When TiNbGe2Si2 (F222, #22) is calculated with PBEsol, the phonon-limited resistivity at 300 K is 13.6 μΩ cm.
We ran r2SCAN on ZrTiPt (Imma, #74) and found that its phonon-limited resistivity at 300 K is 55.9 μΩ cm.